According to a learned potential, Y6Sc3C2N6 (space group No. 162) (pair: Sc Y) has a lowest energy to swap two atoms with a machine-learned force field (MLFF-optimized cells, not reoptimized by DFT) of -0.18 eV and an energy above the parent crystal of the most favorable other chemical ordering, from a machine-learning interatomic potential in cells optimized by it and not by DFT (smallest cells, or any if clearly below the parent) of -37 meV/atom.

At the a learned potential level, Cr3Ir4MoO20 (space group P1) (pair: Cr Mo) shows a lowest energy to swap two atoms with a machine-learned force field (MLFF-optimized cells, not reoptimized by DFT) of -0.07 eV and an energy above the parent crystal of the most favorable other chemical ordering, from a machine-learning interatomic potential in cells optimized by it and not by DFT (smallest cells, or any if clearly below the parent) of -1 meV/atom.